Calculated properties

Task: estimate the r2SCAN+rVV10 result for a neutral W-on-Br antisite (site 1 of 2) in WCl2Br2 (Immm) (30-atom cell).
Answer: M_tot per cell 1.001 μ_B and maximum spin magnetic moment on a single atom 0.871 μ_B

Task: estimate the DFT-PBEsol result for an As substitutional on Te (As_Te) in Na3TeH (P63/mmc) (1 in 6).
Answer: M_tot per cell 1 μ_B and maximum spin magnetic moment on a single atom 0.232 μ_B

Q: What does TM give for a neutral Sb-on-In antisite defect (Sb_In) (site 4 of 4) in In4Ga3As6Sb (R3m) (42-atom cell) (remark: doubtful)?
A: The M_tot per cell is 0.250 μ_B and the maximum spin magnetic moment on a single atom is 0.041 μ_B.

Q: What does r2SCAN+rVV10 give for P substituting for S (site 1 of 2) in Zn3S2Te (Cc) (1 in 12) (remark: doubtful: the moment doesn't fit the electron count, so bands are partly filled on this k-mesh)?
A: The M_tot per cell is 0.785 μ_B and the maximum spin magnetic moment on a single atom is 0.117 μ_B.

Q: What does DFT-r2SCAN give for Ga substituting for Cd in Mg3CdS4 (P-43m) (1 in 8) (remark: doubtful: the moment doesn't fit the electron count, so bands are partly filled on this k-mesh)?
A: The M_tot per cell is 0.756 μ_B and the maximum spin magnetic moment on a single atom is 0.219 μ_B.

Task: estimate the DFT-r2SCAN result for a Cr substitutional on Ag (Cr_Ag) in AgAlS2 (P3m1) (1 in 9).
Answer: M_tot per cell 5 μ_B and maximum spin magnetic moment on a single atom 3.977 μ_B

Q: What does r2SCAN+D3(BJ)-ATM give for Hg substituting for Cu in Cs5CuO2Te (P4/mmm) (1 in 4)?
A: The M_tot per cell is 0.987 μ_B and the maximum spin magnetic moment on a single atom is 0.009 μ_B.

Task: estimate the DFT-r2SCAN result for a Cr substitutional on In (Cr_In) in 2H-InAs (1 in 18).
Answer: M_tot per cell 2.996 μ_B and maximum spin magnetic moment on a single atom 3.204 μ_B

Q: What does AK13 give for a Pd substitutional on Sb (Pd_Sb) in Sb2Se2Te (R-3m) (1 in 14) (remark: doubtful: the moment doesn't fit the electron count, so bands are partly filled on this k-mesh)?
A: The M_tot per cell is 1.252 μ_B and the maximum spin magnetic moment on a single atom is 0.421 μ_B.

Q: What does DFT-PBEsol give for a Br substitutional on O (Br_O) in scheelite-type ZrSiO4 (1 in 16)?
A: The M_tot per cell is 1 μ_B and the maximum spin magnetic moment on a single atom is 0.241 μ_B.

Task: estimate the DFT-PBEsol result for a neutral O monovacancy (V_O) (site 2 of 3) in KCrC4H4O10 (C2/m) (40-atom cell).
Answer: M_tot per cell 6 μ_B and maximum spin magnetic moment on a single atom 2.486 μ_B

Task: estimate the DFT-r2SCAN result for a P substitutional on O (P_O) (site 1 of 2) in Ca3MoO6 (R-3) (1 in 24).
Answer: M_tot per cell 1 μ_B and maximum spin magnetic moment on a single atom 0.501 μ_B

Q: What does DFT (LDA) give for a B substitutional on Ge (B_Ge) in argutite (GeO2) (12.5% B) (remark: doubtful: the moment doesn't fit the electron count, so bands are partly filled on this k-mesh)?
A: The M_tot per cell is 0.655 μ_B and the maximum spin magnetic moment on a single atom is 0.198 μ_B.

Task: estimate the DFT-r2SCAN result for a neutral Ga monovacancy (V_Ga) in ScGa2AlN4 (P-4m2) (32-atom cell) (remark: doubtful: the cell, or its vacuum, may be too small for this result).
Answer: M_tot per cell 0.999 μ_B and maximum spin magnetic moment on a single atom 0.349 μ_B

Task: estimate the rVV10 result for a Cd substitutional on Ag (Cd_Ag) in Ag2HgO4 (I41/a) (1 in 8).
Answer: M_tot per cell 0.999 μ_B and maximum spin magnetic moment on a single atom 0.154 μ_B

Task: estimate the DFT-r2SCAN result for a Nb substitutional on Si (Nb_Si) in wurtz-stannite Cu2CdSiS4 (1 in 4).
Answer: M_tot per cell 1 μ_B and maximum spin magnetic moment on a single atom 0.620 μ_B

Q: What does r2SCAN+rVV10 give for Au substituting for Co (next to 6 Co, 2 Pd and 4 Pt) in Co5Pt2Pd (I4/mmm) (1 in 20) (remark: doubtful: the cells may differ in a second way, such as a distortion that only some of them made, so their differences needn't come from the stated change)?
A: The M_tot per cell is 42.86 μ_B.

Q: What does PBEsol+SOC give for Co substituting for Al in chalcopyrite AgAlSe2 (I-42d) (25% Co) (remark: doubtful: the moment doesn't fit the electron count, so bands are partly filled on this k-mesh)?
A: The M_tot per cell is 2.857 μ_B, the maximum spin magnetic moment on a single atom is 2.057 μ_B and the largest magnitude of the atomic orbital moment μL is 0.158 μ_B.

Task: estimate the PBEsol+SOC result for a P substitutional on O (P_O) (site 2 of 4) in Ga2GeO5 (Pnnm) (1 in 20).
Answer: M_tot per cell 1 μ_B, maximum spin magnetic moment on a single atom 0.309 μ_B and largest magnitude of the atomic orbital moment μL 0.000 μ_B

Task: estimate the MS2 result for a neutral H interstitial defect (H_i) in BaBr2 (P31m) (27-atom cell).
Answer: M_tot per cell 1 μ_B and maximum spin magnetic moment on a single atom 0.241 μ_B

Task: estimate the SCAN+rVV10 result for Fe substituting for Zn in wurtzite ZnTe (P63mc) (25% Fe) (remark: doubtful: the moment doesn't fit the electron count, so bands are partly filled on this k-mesh).
Answer: M_tot per cell 3.889 μ_B and maximum spin magnetic moment on a single atom 3.372 μ_B

Task: estimate the vdW-DF-C09 result for an Au substitutional on Zn (Au_Zn) in ZnWO4 (P2/c) (1 in 4) (remark: doubtful).
Answer: M_tot per cell 0.281 μ_B and maximum spin magnetic moment on a single atom 0.131 μ_B

Q: What does WC give for a neutral Sc monovacancy (V_Sc) in ScInGa2N4 (R-3m) (32-atom cell) (remark: doubtful: the moment doesn't fit the electron count, so bands are partly filled on this k-mesh)?
A: The M_tot per cell is 2.218 μ_B and the maximum spin magnetic moment on a single atom is 0.181 μ_B.

Task: estimate the optB88-vdW result for a Pb substitutional on Al (Pb_Al) in K2AlH5 (P4/mmm) (1 in 4) (remark: doubtful: the moment doesn't fit the electron count, so bands are partly filled on this k-mesh).
Answer: M_tot per cell 0.556 μ_B and maximum spin magnetic moment on a single atom 0.099 μ_B

Task: estimate the DFT-PBEsol result for a neutral Ga monovacancy (V_Ga) (site 1 of 2) in Ga6AlAs7 (R3) (42-atom cell) (remark: doubtful).
Answer: M_tot per cell 0.147 μ_B and maximum spin magnetic moment on a single atom 0.015 μ_B

Task: estimate the AM05 result for a Cd substitutional on Na (Cd_Na) in NaHF2 (Pnnm) (1 in 8).
Answer: M_tot per cell 1 μ_B and maximum spin magnetic moment on a single atom 0.579 μ_B

Q: What does DFT (LDA) give for a neutral In monovacancy (V_In) in InAl3P4 (Cm) (48-atom cell) (remark: doubtful: the moment doesn't fit the electron count, so bands are partly filled on this k-mesh)?
A: The M_tot per cell is 1.749 μ_B and the maximum spin magnetic moment on a single atom is 0.210 μ_B.

Task: estimate the DFT-HSE06 result for a Bi substitutional on Te (Bi_Te) (site 3 of 3) in Mg4Zn4S5Te3 (P3m1) (1 in 9) (remark: doubtful).
Answer: M_tot per cell 0.000 μ_B and maximum spin magnetic moment on a single atom 0.000 μ_B

Task: estimate the DFT (LDA) result for a neutral Al monovacancy (V_Al) (site 1 of 2) in InAl3P2As2 (Amm2) (32-atom cell) (remark: doubtful).
Answer: M_tot per cell 0.140 μ_B and maximum spin magnetic moment on a single atom 0.030 μ_B

Q: What does DFT-r2SCAN give for a Br substitutional on O (Br_O) (3-fold site) in m-HfO2 (1 in 16)?
A: The M_tot per cell is 1 μ_B and the maximum spin magnetic moment on a single atom is 0.189 μ_B.

Task: estimate the MN15-L result for a neutral La monovacancy (V_La) (site 2 of 2) in NaLa2TaO6 (R3) (30-atom cell).
Answer: M_tot per cell 3 μ_B and maximum spin magnetic moment on a single atom 0.378 μ_B

Q: What does DD-RSH-CAM give for a Cu substitutional on Ga (Cu_Ga) in Ga2S2Te (I41md) (1 in 16)?
A: The M_tot per cell is 2 μ_B and the maximum spin magnetic moment on a single atom is 0.802 μ_B.